Simulation summary

CCHC_ads on rhodium (111) / rev-vdW-DF2 / shortest C–Rh bond length between adsorbate and surface: 1.95 Å / carbon–carbon bond length in the adsorbate: 1.46 Å / r(C–H) within the adsorbate: 1.09 Å